Computed values

We ran GGA-PBEsol on RhCoLa2Si6 [No. 38] and found that its B0 is 126 GPa.
When Hg6S5Te [P3m1] is calculated with PET-OMat-S (machine-learned potential), the B0 is 45 GPa.
We ran HSE on KHClI [No. 6] and found that its B0 is 6 GPa.
We ran HSE on InLi4La [No. 65] and found that its B0 is 28 GPa.
We ran MACE-MPA-0 (machine-learned potential) on ZrV2C2 [R-3m] and found that its B0 is 189 GPa.
We ran LDA on cubic perovskite BaNbO3 [Pm-3m] (at 15 GPa) and found that its B0 is 265 GPa.
When MoPt3Cu2 [P4/mmm] is calculated with GGA-PBEsol, the B0 is 244 GPa.
We ran GGA-PBEsol on InLiAs [No. 164] and found that its B0 is 44 GPa.
When InGaAsN [No. 156] is calculated with GGA-PBEsol, the B0 is 82 GPa.
We ran GGA-PBEsol on ZnHgBe2Se4 [No. 156] and found that its B0 is 64 GPa.
When CuAg2AsS4 [No. 121] is calculated with GGA-PBEsol, the B0 is 71 GPa.
We ran PET-OMAD-S (machine-learned potential) on V2CO [R3m] and found that its B0 is 256 GPa.
When La3MgO [No. 221] is calculated with MACE-MPA-0 (machine-learned potential), the B0 is 52 GPa.
When Cd5SeTe4 [No. 160] is calculated with GGA-PBEsol, the B0 is 43 GPa.
We ran GGA-PBEsol on Y2Co2RhSi [C2/m] and found that its B0 is 148 GPa.
We ran SevenNet-l3i5 (machine-learned potential) on Al3In2As4Sb [No. 160] and found that its B0 is 55 GPa.
When BiIrTi [No. 216] is calculated with LDA, the B0 is 161 GPa.
When AuK5As2 [No. 166] is calculated with MACE-MPA-0+D3(BJ) (machine-learned potential), the B0 is 23 GPa.
We ran EAM (force field) on Co6MoTa [No. 123] and found that its B0 is 186 GPa.
We ran SevenNet-0 (machine-learned potential) on NiCoTiHf [No. 38] and found that its B0 is 146 GPa.
When Sn2Pb2Se2TeS [No. 8] is calculated with GGA-PBEsol, the B0 is 53 GPa.
We ran GGA-PBEsol on SnPtSe [No. 29] and found that its B0 is 123 GPa.
We ran r²SCAN on SnAl7Pt4 [No. 215] and found that its B0 is 141 GPa.
We ran GGA-PBEsol on PdV3N [No. 221] and found that its B0 is 253 GPa.
We ran SevenNet-0 (machine-learned potential) on Ga3CuSr2 [No. 187] and found that its B0 is 35 GPa.
When Ga5P2AsSb2 [No. 119] is calculated with GGA-PBEsol, the B0 is 66 GPa.
We ran PET-OMat-S (machine-learned potential) on Nb4WCN4 [P-6m2] and found that its B0 is 310 GPa.
When V4Se5S3 [No. 8] is calculated with rVV10, the B0 is 37 GPa.
We ran SevenNet-0 (machine-learned potential) on SnIn2CdO6 [No. 146] and found that its B0 is 143 GPa.
We ran PET-OMat-S (machine-learned potential) on Hf2Co4AgAu [I4/mmm] and found that its B0 is 166 GPa.
We ran GFN1-xTB (tight binding) on Al2PAs [I-42d] and found that its B0 is 69 GPa.
We ran GGA-PBEsol on Ag3Cs3P2 [No. 166] and found that its B0 is 24 GPa.